Computed values

Compound, Symmetry, System, Method, Remark, Result
zinc-blende InP, F-43m, "P on In's site next to Sn on In's site, charge +1", r²SCAN, -, "mean Bader charge on 2 P atoms at 4.0 Å from the defect centre -0.82 e; mean Bader charge on 2 In atoms at 4.7 Å from the defect centre 0.83 e; In Bader charge (one atom, 5.2 Å from the defect center) 0.84 e; P Bader charge (one atom, 5.3 Å from the defect center) -0.81 e; P Bader charge (one atom, 5.5 Å from the defect center) -0.82 e; mean Bader charge on 2 P atoms at 5.8 Å from the defect centre -0.81 e"
silicon (Si), -, "Pt–Bi complex (Pt_Si–Bi_Si), charge 0, spin 1/2, about Cs symmetry, nucleus: Si with 3 Si at 2.34 Å and 1 Bi at 2.62 Å, 4.34 Å from the atom with the most spin, mean of 2 alike", HSE, the ground state is unsure; the isotropic part lacks core polarization, ²⁹Si isotropic hyperfine coupling constant -8.61 MHz; anisotropic HF interaction constant b for ²⁹Si (defined by A∥ = a + 2b) -4.36 MHz
reaction Ru(dmbd)(CO)3* → Ru(dmbd)(CO)2* + CO* on Al/Ru-terminated RuAl(110), -, "dmbd: 2,3-dimethylbutadiene", RPBE//rev-vdW-DF2, -, activation energy from the adsorbed reactant 0.00 eV; E_TS − E(gas-phase reactant) -0.41 eV
a free-standing (0001) film of 10 cation layers cut from wurtzite (P63mc) GaN, -, "2×2 cell, with 3 × (OH⁻ added on the positive face and H⁺ added on the negative face) per 35 Å² cell", PBEsol on r2SCAN+rVV10 geometries, not checked against measurements, "surface energy (mean of both faces, relative to the crystal and free H2O at 0 K) 0.24 J/m²; energy relative to bulk wurtzite (P63mc) and isolated H2O at 0 K 26.6 meV per cation"
HfAl2O5 in non-crystalline form, -, "reaction Hf-O + H2 → Hf-H + H-O of one molecule with one Hf-O bond, one typical site with d(Hf–O) = 2.11 Å, CN(attacked Hf) = 7 O, CN(leaving O) = 2 Al + 1 Hf, angles at O = 100° and 101° to this bond", r2SCAN+rVV10, a learned potential made the glass; the attacked bond doesn't fully break, theoretical supercell bandgap at the Γ point in the transition state 4.02 eV; theoretical zone-centre energy gap of the cell at the product geometry 3.93 eV
monoclinic HfO2, P21/c, "La on Hf's site next to Ta on Hf's site, charge +1, spin 1/2, about C1 symmetry, nucleus: Ta with 7 O at 1.89 to 2.23 Å, part of the defect, 3.91 Å from the atom with the most spin", HSE, -, Voronoi spin population of the atom 0.000 electrons
(101) surface of α-cristobalite SiO2 with 4.9 Q³ silanols/nm², -, "band of the bend of OH bonded to Si (mixed with the Si-O stretch of OH bonded to Si; motion of the slab's own bonds; the higher in wavenumber of 2 such; one mode per cell) at the reacting site before the step Ga-O-H* + HfCl4 → Ga-O-HfCl3* + HCl (earlier: GaMe3 binds at O-H and loses Me as CH4, then H2O replaces the grafted group's Me with OH, releasing CH4 (twice)), cell covering 1.6 square nanometres", r2SCAN+rVV10, -, relative contribution of the named vibration to the band 47 %
Pd2Si, P-62m, "C migration by the interstitial mechanism, in the fastest direction, along [001]", PBEsol + harmonic transition-state theory on rescaled r2SCAN geometries and vibrations, "not checked against measurements; one saddle of the network is mostly a move of host atoms, with an assumed prefactor; one hop wasn't confirmed by a DFT saddle, so a barrier may be higher", common logarithm of the diffusion constant in m² s⁻¹ at 100 °C -24.1; common logarithm of the diffusion constant in m² s⁻¹ at 400 °C -16.2; common logarithm of the diffusion constant in m² s⁻¹ at 800 °C -12.5; apparent activation energy of the diffusion coefficient at 400 °C 1.31 eV; base-10 logarithm of the Arrhenius prefactor for diffusion in m²/s at 400 °C -6.4
β-Si3N4(0001) with 6.0 NH2 and 6.0 NH per nm², -, "reaction Si-N-H* + AlCl3 → Si-N-AlCl2* + HCl (next cycle's ligand exchange; following N-H* + SiCl4 → N-SiCl3* + HCl and then N-SiCl3* + NH3 → N-SiCl2(NH2)* + HCl and then N-SiCl2(NH2)* + NH3 → N-SiCl(NH2)2* + HCl and then N-SiCl(NH2)2* + NH3 → N-Si(NH2)3* + HCl; the grafted Si is bonded to one NH of the surface), 1.50 nm² cell", HSE06-D3(BJ)//r2SCAN+rVV10, -, "theoretical initial band gap E_g of the thin slab with its surface states 4.11 eV; highest occupied orbital energy E_HOMO of the unreacted slab (vacuum level at zero) -4.95 eV; slab LUMO energy relative to vacuum before the reaction step -0.84 eV; theoretical thin-slab band gap including surface states at the transition state 4.86 eV; theoretical band gap of the thin slab after the reaction step (surface states included, any gas-phase product removed) 4.68 eV; slab HOMO energy vs. vacuum after reaction (any gas-phase product removed) -5.97 eV"
wurtzite GaN with Mg on 16.7% of the cation sites and Ti on 16.7% of the cation sites, -, "(0001) film at +2% biaxial strain, one quasi-random Ga32Mg8Ti8N48 cell, uniform polarization reversal through the layered hexagonal structure", HSE06 on r2SCAN+rVV10 geometries, not checked against measurements, polarization switching barrier 279.7 meV per formula unit
the reaction Si2H6* + Br* → SiH3SiH2* + HBr* on Si/Ti-terminated C54-TiSi2(131) (axes a < b < c), -, -, rev-vdW-DF2, not checked against measurements; an adsorbate has partly split, "surface reaction energy ΔE, each adsorbate in its own cell 1.02 eV"
gallium arsenide (GaAs), -, "vacancy–Si complex (V_As–Si_As), overall spin moment 0 μB when the defect charge is 0, 1 μB when it is -1", DD-r2SCAN + one-dimensional multiphonon theory with HSE06 coupling, "one charge is never the lowest (negative U); such values missed their lab check badly, and real capture can be far faster", "direct NMP electron capture cross section, 300 K, charge state 0 8.6e-16 cm²"